{"formula": "monoclinic ZrO₂", "case": "substitutional Ti on the Zr site complexed with substitutional N on the O site, S = 1/2 center of charge +2 and roughly C1 symmetry, on the O site coordinated by 3 Zr at 2.09 Å on average", "xc": "PBEsol on HSE06 geometries", "net spin on all the N atoms [electrons]": 0.70, "net spin on all the O atoms [electrons]": 0.29, "net spin on all the Ti atoms [electrons]": -0.02, "net spin on all the Zr atoms [electrons]": 0.03}